Simulation summary

## wurtzite ZnO containing 41.7 at.% calcium relative to total cations, stress-free, Zn₂₈Ca₂₀O₄₈ SQS supercell, one configuration
r²SCAN+rVV10 results
mean internal parameter u: 0.4182